Computed values

With r2SCAN meta-GGA, we obtain for Nb$_5$Fe [P4/mmm] a volume of 16.9 Å³/atom.

Calculations on Ti2AgAl3 [Cmmm] with r2SCAN meta-GGA yield a volume of 16.0 Å³/atom.